{"formula": "ordered Hf0.5Zr0.5N", "sg": "No. 123", "xc": "DFT (r2SCAN)", "remark": "without LO-TO splitting", "highest zone-center phonon [cm-1]": 514}
{"formula": "Co3Pb2S2", "sg": "R-3m", "xc": "DFT-PBEsol", "density of states within about 0.2 eV of the Fermi level [states/eV per atom]": 0.597, "spin polarisation near the Fermi level [%]": 42.27, "largest spin moment on one atom [μB]": 0.325}